First-principles data

Compound	Space group	Case	Functional	ΔE$_{sub}$ [eV]
W$_2$Mo$_3$Si$_3$	C2/c	germanium-on-silicon substitution (Ge$_{\mathrm{Si}}$) (next to 4 Mo, 2 Si and 4 W), 1 in 12	r²SCAN	1.12